A chlorine dopant on a sulfur site (site 1 of 3) in Sn2PtS6 [P-3m1] (1 in 24) was studied in DFT (LDA) (remark: doubtful: it includes the strain energy of another functional's geometry), where its ΔE_sub equals 0.58 eV.
A tin dopant on an arsenic site (next to 3 Ga and 1 In) in InGa2Al2As5 [Cm] (1 in 15) was studied in DFT-PBEsol, where its ΔE_sub equals 1.26 eV.
Within DFT (LDA), a rubidium dopant on a barium site in BaPtSi3 [I4mm] (1 in 5) (remark: doubtful: it includes the strain energy of another functional's geometry) is found to have a ΔE_sub of 2.21 eV.
Within PBE+D3, a silicon dopant on an antimony site in Ga4P2AsSb [P3m1] (1 in 4) (remark: doubtful: it includes the strain energy of another functional's geometry) is found to have a ΔE_sub of 0.04 eV.
Sn substituting for In (next to 4 Sb) in In3Ga3P2Sb4 [P2] (1 in 6) was studied in DFT-PBE (remark: doubtful), where its ΔE_sub equals 0.25 eV.
Within r2SCAN+D3(BJ), a germanium dopant on an aluminum site in BAlN2 [P-4m2] (under -1% of biaxial strain in the (001) plane (on the ordered crystal's own axes), 1 in 8) (remark: doubtful: it includes the strain energy of another functional's geometry) is found to have a ΔE_sub of 5.25 eV.
P substituting for Sb (7-fold site) in Mo3Sb7 [Im-3m] (1 in 28) was studied in DFT-PBEsol, where its ΔE_sub equals -0.07 eV.
Li substituting for Pd in Ag2PdO2 [C2/m] (1 in 7) was studied in DFT-PBEsol (remark: doubtful: it includes the strain energy of another functional's geometry), where its ΔE_sub equals -2.16 eV.
Within DFT-PBEsol, La substituting for Ba (site 3 of 3) in Ba4Ta2O9 [P63/m] (1 in 8) (remark: doubtful) is found to have a ΔE_sub of -0.21 eV.
A nitrogen dopant on an oxygen site (site 1 of 6) in Ba3Sr3P4O16 [C2/m] (1 in 16) was studied in DFT (LDA) (remark: doubtful: it includes the strain energy of another functional's geometry), where its ΔE_sub equals 5.23 eV.
Within DFT-r2SCAN, a nitrogen dopant on an oxygen site (site 4 of 4) in MgZn3O4 [P3m1] (1 in 16) is found to have a ΔE_sub of 5.06 eV.
Within MACE-MPA-0 (machine-learned potential), a nitrogen dopant on a sulfur site in rock-salt scandium monosulfide [Fm-3m] (1 in 16) is found to have a ΔE_sub of 0.29 eV.
Within DFT-PBE, As substituting for Ge in GeSi2 [P-3m1] (1 in 8) is found to have a ΔE_sub of 0.52 eV.
Within DFT-PBE, a lutetium dopant on a zirconium site in calcium zirconate [P3m1] (under +2% of biaxial strain in the (0001) plane (on the ordered crystal's own axes), 1 in 6) (remark: doubtful: it includes the strain energy of another functional's geometry) is found to have a ΔE_sub of 2.17 eV.
Within DFT-PBE, a bismuth dopant on an antimony site in Mg6GaSb [Pmm2] (1 in 4) (remark: doubtful: it includes the strain energy of another functional's geometry) is found to have a ΔE_sub of 0.22 eV.
Zn substituting for Ga in GaAlN2 [R3m] (1 in 7) was studied in PBEsol+D3(BJ) (remark: doubtful: it includes the strain energy of another functional's geometry), where its ΔE_sub equals 2.64 eV.